First-principles data

Task: estimate the PBEsol result for a neutral Lu vacancy defect in B2 MgLu (supercell of 32 atoms).
Answer: DOS within ~0.4 eV of EF 0.971 states/eV per atom